DFT results

HSE06 predicts that a Ba atom occupying a Hf lattice site in m-HfO2 (net spin 0 μB at charge 0 and 1 μB at charge -1) (remark: one charge is never the lowest (negative U)) has a mass-weighted atomic displacement between the relaxed 0 and -1 charge states of 4.88 amu^½ Å and a maximum atomic displacement between charge states 0 and -1 of 0.48 Å.